4H-SiC, Ta-on-Si substitution (Ta_Si), 4H polytype, charge -1, spin 1, on the quasi-cubic site of Si, about C3v symmetry, nucleus: Si with 4 C at 1.88 to 1.90 Å, 4.54 Å from the atom with the most spin, mean of 3 alike; HSE06 (remark: the isotropic part lacks core polarization); principal ²⁹Si hyperfine value (smallest in size): -3.31 MHz; principal ²⁹Si hyperfine value (middle in size): -3.36 MHz; principal ²⁹Si hyperfine value (largest in size): -3.64 MHz